We ran DFT-r2SCAN on the (101) surface of AgMg2InTe4 [I-42m] and found that its surface energy σ is 0.39 J m⁻².

We ran DFT-HSE06 on pyrochlore Nd2O7Zr2 (remark: 4f levels left out) and found that its calculated smallest direct gap is 5.15 eV.

When interstitial Mg in Pd5Al2Si [Pbam] is calculated with DFT-r2SCAN (remark: with one Al atom pushed out of its site), the intercalation voltage for one added Mg atom is -0.66 V and the excess volume of the cell with one added Mg atom over the pristine cell is 27.1 Å^3.

When monoclinic HfO6Si2 [C2/c] is calculated with DD-r²SCANH with spin-orbit coupling, the lowest direct band-to-band transition energy minus band gap in DD-r2SCANH is 0.03 eV.

We ran DFT-r2SCAN on tetragonal Co4FeGa3(104) [P4/mmm] and found that its work function φ is 4.70 eV.

We ran DFT (LDA) on Hf2Zr2O [P4/mmm] and found that its theoretical density is 10.60 g/cc, its E_compound − E_competing phases is 22 meV per atom and its total DOS at the Fermi energy is 0.68 per eV per atom.

We ran DFT-r2SCAN on the (20-21) surface of Au2Ga2Sb [P63/mmc] and found that its surface energy σ is 0.64 J m⁻².

When Sr7Cu16CoO24 [P1] is calculated with r²SCAN+U (remark: the magnetic order is undecided), the largest local moment is 2.57 μB and the μ_0M_s is 0.06 T.

We ran optB86b-vdW on monoclinic InSbSe [Pm] and found that its enthalpy of formation is -0.28 eV per atom.

When V_O^{0} in cubic pyrochlore Cd2Nb2O7 is calculated with DFT-r2SCAN, the change in net spin moment caused by a single vacancy is 0.00 μB.

We ran r²SCAN+rVV10 on orthorhombic AgK2P [Cmcm] and found that its enthalpy of formation is -0.44 eV per atom.

We ran DFT-r2SCAN on monoclinic Al7La2 [C2/m] and found that its theoretical density is 4.05 g/cc, its E_compound − E_competing phases is 47 meV per atom, its cohesive energy of the solid is 4.05 eV per atom and its total DOS at the Fermi energy is 0.25 per eV per atom.

We ran r²SCAN+rVV10 on orthorhombic AsCdClHg [Pmma] and found that its theoretical density is 6.07 g/cc, its E_compound − E_competing phases is 36 meV per atom and its cohesive energy of the solid is 2.16 eV per atom.

When hexagonal AlIr3Pr2 [P63/mmc] is calculated with DFT-r2SCAN, the enthalpy of formation is -0.83 eV per atom.

When hexagonal ErPd3Zn2(10-12) [P63/mmc] is calculated with DFT-r2SCAN, the surface energy σ is 1.39 J m⁻².

When half-Heusler RhSnTi(311) is calculated with DFT-r2SCAN, the F adsorption energy (r2SCAN) is -1.558 eV.

We ran r²SCAN+rVV10 on monoclinic As3Bi4Se [Pm] and found that its G is 17 GPa and its tensile modulus is 45 GPa.

We ran DFT-r2SCAN on orthorhombic Al6Ru [Cmcm] and found that its lowest E_f (antisite pair) is 1.61 eV.

We ran optB88-vdW on tetragonal Ba2Bi [I4/mmm] and found that its volume per atom is 44.4 Å³/atom.

When Ce2PI2 [P-3m1] is calculated with r²SCAN+D4, the enthalpy of formation is -1.74 eV per atom.

When orthorhombic BiLa3O7 [Cmcm] is calculated with r²SCAN+rVV10, the net magnetic moment μ is 0.00 Bohr magnetons per atom.

We ran r²SCAN+rVV10 on rhombohedral ErInTe2 [R-3m] (remark: 4f moments left out) and found that its net magnetic moment μ is 0.00 Bohr magnetons per atom.

When B [Pnnm] is calculated with DFT-HSE06, the net magnetic moment μ is 0.00 Bohr magnetons per atom.

We ran DFT-r2SCAN on the (100) surface of SrAuSn3 [I4mm] and found that its work function φ is 3.78 eV.